| Formula | Case | Method | Remark | Result |
|---|---|---|---|---|
| reaction SiH2F* → SiHF* + H* on Ru/Si-terminated CsCl-type RuSi(110) | - | RPBE//rev-vdW-DF2 | - | forward barrier Ea,fwd, referenced to the adsorbed reactant 0.60 eV |
| the reaction Mo(CH2CHCH2)Cp(CO)2* → Mo(CH2CHCH2)Cp(CO)* + CO* on Mo(110) precovered with 1.1 (Cp) per nm² | 1.75 nm² cell | RPBE//rev-vdW-DF2 | it may split as it lands | forward barrier Ea,fwd, referenced to the adsorbed reactant 0.31 eV |
| the reaction RuH(PF3)3* → RuH(PF3)2* + PF3* on Ru(0001) | - | optB88-vdW//rev-vdW-DF2 | the same calculation in rev-vdW-DF2 missed its lab check; an earlier saddle may be higher | forward barrier Ea,fwd, referenced to the adsorbed reactant 0.40 eV |
| H–O bond scission of OH* to H* + O* over the Si termination of TaSi2(10-12) | - | rev-vdW-DF2 | this method missed its lab check | forward barrier Ea,fwd, referenced to the adsorbed reactant 0.78 eV |
| surface reaction SiH3CH2CHCH2* → SiH2CH2CHCH2* + H* on the Si-terminated MnP-type RhSi(011) surface (axes b < a < c) | - | optB88-vdW//rev-vdW-DF2 | the same calculation in rev-vdW-DF2 missed its lab check; it probably has a faster way to split; the saddle is mainly another motion than the bond's breaking | forward barrier Ea,fwd, referenced to the adsorbed reactant 0.22 eV; saddle-point energy with respect to the gaseous reactant -0.89 eV |
| SiF* dissociation to F* + Si* over Si-terminated NbSi2(10-12) | - | RPBE//rev-vdW-DF2 | the surface itself rearranges | forward barrier Ea,fwd, referenced to the adsorbed reactant 1.42 eV |
| surface reaction CH3CH_ads → CH3_ads + CH_ads at the N/Ti-terminated (100) surface of TiN | - | r²SCAN+rVV10//rev-vdW-DF2 | the same calculation in rev-vdW-DF2 missed its lab check | forward barrier Ea,fwd, referenced to the adsorbed reactant 1.37 eV |
| Br atom transfer from adsorbed MoBr4 to the Si-terminated (112) surface of tetragonal MoSi2, leaving MoBr3* | - | optB88-vdW//rev-vdW-DF2 | the same calculation in rev-vdW-DF2 missed its lab check; it probably has a faster way to split | forward barrier Ea,fwd, referenced to the adsorbed reactant 0.04 eV; saddle-point energy with respect to the gaseous reactant -2.93 eV |
| reaction cyclo[CH2CH2CHCHCH]* → CpH* + H* on Mo/N-terminated β-Mo2N(001) | - | RPBE//rev-vdW-DF2 | - | forward barrier Ea,fwd, referenced to the adsorbed reactant 0.39 eV |
| bond scission in CHCCHCHC* to give CHCCH* and CHC* on the N-terminated ε-TaN(10-11) slab | - | r²SCAN+rVV10//rev-vdW-DF2 | the same calculation in rev-vdW-DF2 missed its lab check; the barrier may be far too high, as the path may not begin at the reactant's lowest pose | forward barrier Ea,fwd, referenced to the adsorbed reactant 1.35 eV |
| *CH3NC(CH3)NCH → *CH3NC(CH3)NC + *H on the Co/Si-terminated CoSi(100) facet | - | rev-vdW-DF2 | this method missed its lab check; the saddle has no imaginary mode on a rigid slab; a much lower path may exist | forward barrier Ea,fwd, referenced to the adsorbed reactant 1.07 eV |
| transfer of the acetylacetonate ligand from adsorbed Al(CH3CH(CH2)CH3)2(acac) to the Al/Ni-terminated NiAl(110) surface to leave adsorbed Al(CH3CH(CH2)CH3)2 | acac: acetylacetonate | RPBE//rev-vdW-DF2 | only an estimate, as no saddle converged; the reactant is unbound in this method, so this means little | forward barrier Ea,fwd, referenced to the adsorbed reactant 0.82 eV |
| dissociation of adsorbed Al(N(CH3)2)2(Cp) into adsorbed Al(N(CH3)2)2 and adsorbed Cp on Al/Sc-terminated Al3Sc(111) | - | optB88-vdW//rev-vdW-DF2 | the same calculation in rev-vdW-DF2 missed its lab check | forward barrier Ea,fwd, referenced to the adsorbed reactant 0.30 eV; saddle-point energy with respect to the gaseous reactant -1.96 eV |
| reaction Rh(acac)(cod)* → Rh(acac)* + cod* on Rh(111) precovered with 3.8 NH per nm² | 1.57 nm² cell, acac: acetylacetonate, cod: 1,5-cyclooctadiene | optB88-vdW//rev-vdW-DF2 | the same calculation in rev-vdW-DF2 missed its lab check on clean surfaces' barriers; DFT didn't follow the whole path | forward barrier Ea,fwd, referenced to the adsorbed reactant 2.07 eV; saddle-point energy with respect to the gaseous reactant 0.04 eV |
| reaction Hf(CH3NCH2)(N(CH3)2)* → Hf(N(CH3)2)* + CH3NCH2* on Si-terminated HfSi(210) (axes b < c < a) | - | r²SCAN+rVV10//rev-vdW-DF2 | the same calculation in rev-vdW-DF2 missed its lab check | forward barrier Ea,fwd, referenced to the adsorbed reactant 1.91 eV |
| surface reaction Al(C2H5)Cl_ads → AlCl_ads + C2H5_ads at the Al/Co-terminated (110) surface of CoAl | - | r²SCAN+rVV10//rev-vdW-DF2 | the same calculation in rev-vdW-DF2 missed its lab check; the slab's lower magnetic state isn't used | forward barrier Ea,fwd, referenced to the adsorbed reactant 0.33 eV |
| the reaction CHCCHCCH* → CHCCHCC* + H* on Al/Ir-terminated IrAl(110) | - | rev-vdW-DF2 | this method missed its lab check; a much lower path may exist | forward barrier Ea,fwd, referenced to the adsorbed reactant 1.25 eV |
| reaction cyclo[CH(SiCl3)CHCHCHCH]* → (Cp)* + SiCl3* on Si-terminated NiSi2(111) | - | rev-vdW-DF2 | this method missed its lab check | forward barrier Ea,fwd, referenced to the adsorbed reactant 1.43 eV; saddle-point energy with respect to the gaseous reactant -0.06 eV |
| reaction Ni(cyclo[C(CHCH3)CHCHCHCH])(EtCp)* → Ni(EtCp)* + cyclo[C(CHCH3)CHCHCHCH]* on Ni/Si-terminated NiSi(111) | - | optB88-vdW//rev-vdW-DF2 | the same calculation in rev-vdW-DF2 missed its lab check; the barrier may be far too high, as the path may not begin at the reactant's lowest pose | forward barrier Ea,fwd, referenced to the adsorbed reactant 0.32 eV |
| Ir(CH2CHCH2)2(CH2CCH2)(a) → Ir(CH2CHCH2)2(a) + CH2CCH2(a) on the iridium (111) surface | - | rev-vdW-DF2 | this method missed its lab check; only an estimate, as no saddle converged; further bonds break past the saddle | forward barrier Ea,fwd, referenced to the adsorbed reactant 0.05 eV |
| elementary step SiCl2F* → SiCl2* + F* over the silicon-terminated (021) facet of C49-phase TiSi2 (axis convention a < c < b) | - | RPBE//rev-vdW-DF2 | - | forward barrier Ea,fwd, referenced to the adsorbed reactant 0.84 eV |
| elementary step NHNH* + * → NHN* + H* on Ni(111) | - | optB88-vdW//rev-vdW-DF2 | the same calculation in rev-vdW-DF2 missed its lab check | forward barrier Ea,fwd, referenced to the adsorbed reactant 1.06 eV; saddle-point energy with respect to the gaseous reactant -0.81 eV |
| CH3CH(CH2)CH3 ligand loss from Al(CH3CH(CH2)CH3)(Me-amd)* to give Al(Me-amd)* and CH3CH(CH2)CH3* on the Al/Rh termination of RhAl(110) | Me-amd: N,N'-dimethylacetamidinate | r²SCAN+rVV10//rev-vdW-DF2 | the same calculation in rev-vdW-DF2 missed its lab check | forward barrier Ea,fwd, referenced to the adsorbed reactant 0.55 eV |
| *CH3NH2 → *CH2NH2 + *H on the Co/Si-terminated CoSi2(110) facet | - | r²SCAN+rVV10//rev-vdW-DF2 | the same calculation in rev-vdW-DF2 missed its lab check | forward barrier Ea,fwd, referenced to the adsorbed reactant 1.08 eV; saddle-point energy with respect to the gaseous reactant -0.25 eV |
| surface reaction Ti(CH3CH(CH2)CH3)Br3(ads) → TiBr3(ads) + CH3CH(CH2)CH3(ads) on Al-terminated Al3Ti(110) | - | rev-vdW-DF2 | this method missed its lab check | forward barrier Ea,fwd, referenced to the adsorbed reactant 0.41 eV |
| I atom transfer from adsorbed WOI4 to the Si-terminated (112) surface of tetragonal WSi2, leaving WOI3* | - | rev-vdW-DF2 | this method missed its lab check; the surface itself rearranges | forward barrier Ea,fwd, referenced to the adsorbed reactant 0.16 eV; saddle-point energy with respect to the gaseous reactant -3.51 eV |
| H atom transfer from adsorbed CH2OH to the Si-terminated Mo5Si3(110) surface, leaving CHOH* | - | optB88-vdW//rev-vdW-DF2 | the same calculation in rev-vdW-DF2 missed its lab check; the barrier may be too low, as DFT didn't follow the whole path | forward barrier Ea,fwd, referenced to the adsorbed reactant 0.71 eV |
| the reaction HCN* → CN* + H* on Al-terminated Al3Ta(110) | - | r²SCAN+rVV10//rev-vdW-DF2 | the same calculation in rev-vdW-DF2 missed its lab check | forward barrier Ea,fwd, referenced to the adsorbed reactant 1.08 eV; saddle-point energy with respect to the gaseous reactant -0.30 eV |
| the reaction SiHF* → SiF* + H* on Ni-terminated δ-Ni2Si(100) (axes b < a < c) | - | optB88-vdW//rev-vdW-DF2 | the same calculation in rev-vdW-DF2 missed its lab check | forward barrier Ea,fwd, referenced to the adsorbed reactant 0.27 eV |